Simulation summary

Q: What does r²SCAN give for tetragonal ZnLiKTe2 [I-4m2, #119]?
A: The mean atomic volume is 28.7 Å³ per atom.